Simulation summary

MgPaPuO6 (P-31c, No. 163) | r2SCAN+U | Mg-site Vzz 0.21 ×10²¹ V/m² | magnesium electric field gradient (EFG) asymmetry parameter 0.00 | magnitude of CQ(Mg) 1.00 MHz | highest-frequency Mg NQR line 0.300 MHz | O-site Vzz -3.13 ×10²¹ V/m² | oxygen electric field gradient (EFG) asymmetry parameter 0.95
Zr3AsN (Cmcm, No. 63) | r2SCAN | As-site Vzz -4.69 ×10²¹ V/m² | arsenic electric field gradient (EFG) asymmetry parameter 0.17 | magnitude of CQ(As) 35.3 MHz | highest-frequency As NQR line 17.7 MHz | N-site Vzz -1.71 ×10²¹ V/m² | nitrogen electric field gradient (EFG) asymmetry parameter 0.81
CuFeAlO4 (P4_122, No. 91) | r2SCAN+U | Cu-site Vzz -24.7 ×10²¹ V/m² | copper electric field gradient (EFG) asymmetry parameter 0.00 | magnitude of CQ(Cu) 131 MHz | highest-frequency Cu NQR line 65.7 MHz | Fe-site Vzz 3.57 ×10²¹ V/m² | iron electric field gradient (EFG) asymmetry parameter 0.69
YBiRu2O7 (Imma, No. 74) | r2SCAN | Y-site Vzz -13.9 ×10²¹ V/m² | yttrium electric field gradient (EFG) asymmetry parameter 0.10 | Bi-site Vzz -10.2 ×10²¹ V/m² | bismuth electric field gradient (EFG) asymmetry parameter 0.77 | magnitude of CQ(Bi) 104 MHz | highest-frequency Bi NQR line 16.4 MHz
Sc2RhAl (P4/mmm, No. 123) | r2SCAN | Al-site Vzz 0.10 ×10²¹ V/m² | aluminum electric field gradient (EFG) asymmetry parameter 0.00 | magnitude of CQ(Al) 0.337 MHz | highest-frequency Al NQR line 0.101 MHz
La5Ni2Au5 (C2/m, No. 12) | r2SCAN | Ni-site Vzz 5.97 ×10²¹ V/m² | nickel electric field gradient (EFG) asymmetry parameter 0.89 | magnitude of CQ(Ni) 23.4 MHz | highest-frequency Ni NQR line 13.2 MHz
LaAu3Zn (Pnma, No. 62) | r2SCAN | La-site Vzz -9.58 ×10²¹ V/m² | lanthanum electric field gradient (EFG) asymmetry parameter 0.24 | magnitude of CQ(La) 47.7 MHz | highest-frequency La NQR line 10.2 MHz | Zn-site Vzz 5.02 ×10²¹ V/m² | zinc electric field gradient (EFG) asymmetry parameter 0.78
ordered ReTe1.5S0.5 (P-1, No. 2) | r2SCAN+rVV10 | S-site Vzz -6.12 ×10²¹ V/m² | sulfur electric field gradient (EFG) asymmetry parameter 0.05 | magnitude of CQ(S) 10.3 MHz | highest-frequency S NQR line 5.14 MHz
RbMnVCl6 (C2, No. 5) | r2SCAN+U+rVV10 | Rb-site Vzz -3.15 ×10²¹ V/m² | rubidium electric field gradient (EFG) asymmetry parameter 0.06 | magnitude of CQ(Rb) 10.2 MHz | highest-frequency Rb NQR line 5.09 MHz | Mn-site Vzz 0.60 ×10²¹ V/m² | manganese electric field gradient (EFG) asymmetry parameter 0.84
Zr3NiAl2C (Fd-3m) | r2SCAN | C-site Vzz -0.22 ×10²¹ V/m² | carbon electric field gradient (EFG) asymmetry parameter 0.00
MoO2Te (P-1, No. 2) | r2SCAN+U | Mo-site Vzz 5.71 ×10²¹ V/m² | molybdenum electric field gradient (EFG) asymmetry parameter 0.17 | magnitude of CQ(Mo) 3.04 MHz | highest-frequency Mo NQR line 0.905 MHz | O-site Vzz 3.46 ×10²¹ V/m² | oxygen electric field gradient (EFG) asymmetry parameter 0.19
HfNbSb (Pnma) | r2SCAN | Hf-site Vzz 9.85 ×10²¹ V/m² | hafnium electric field gradient (EFG) asymmetry parameter 0.68 | magnitude of CQ(Hf) 802 MHz | highest-frequency Hf NQR line 163 MHz | Nb-site Vzz -6.59 ×10²¹ V/m² | niobium electric field gradient (EFG) asymmetry parameter 0.59